First-principles data

compound & symmetry & method & result \\
\hline
Ca3Pd4Si2 & C2/m & r2SCAN meta-GGA & states at the Fermi level 0.38 per eV per atom \\
trigonal Ta$_{10}$Ge$_6$B & P$\bar{3}$1m & r2SCAN meta-GGA & mean Bader charge (Ta) 0.93 e; mean Bader charge (Ge) -1.27 e; mean Bader charge (B) -1.71 e \\
Zr5CoZn4 & P4/mmm & r2SCAN meta-GGA & nearest neighbours (Zr–Co) 2.81 Å; nearest neighbours (Zr–Zn) 2.87 Å \\
cubic intermetallic Y$_{12}$Co$_6$Ni & Im$\bar{3}$ & r²SCAN with spin–orbit coupling & orbital moments (spins along a, Y) -0.004 μB; orbital moments (spins along a, Co) 0.043 μB; orbital moments (spins along a, Ni) 0.034 μB \\
Ti6Fe5Ni & Cmmm & r²SCAN with spin–orbit coupling & orbital moments (spins along b, Ni) 0.034 μB; orbital moments (spins along c, Ni) 0.033 μB \\
Ba3In2Ga2 & C2/m & r2SCAN meta-GGA & nearest neighbours (Ga–Ga) 2.57 Å; nearest neighbours (In–Ga) 2.84 Å; nearest neighbours (Ba–Ga) 3.48 Å \\
monoclinic intermetallic Ba$_4$Ir$_3$Ag & Pm & r2SCAN meta-GGA & field gradient Vzz (Ag) 10.7 ×10²¹ V/m²; field gradient's asymmetry (Ag) 0.80 \\
orthorhombic ordered ScIn$_{0.5}$Al$_{0.5}$ & Pmmm & r2SCAN meta-GGA & mean Bader basin volume (Sc) 13.3 Å³; mean Bader basin volume (In) 30.2 Å³; mean Bader basin volume (Al) 26.3 Å³ \\